First-principles data

PBEsol on HSE06 geometries predicts that Rh substituting for Si in 4H-SiC (4H polytype, charge -1, spin 1, on the hexagonal site of Si, about Cs symmetry, nucleus: C with 4 Si at 1.88 to 1.90 Å, 4.76 Å from the atom with the most spin) (remark: the ground state is unsure) has a carbon-13 contact hyperfine coupling of 9.68 MHz, a b(¹³C) (where A∥ = a + 2b) of 1.11 MHz and a spin-up minus spin-down electron count in the atom's Voronoi cell of 0.024 electrons.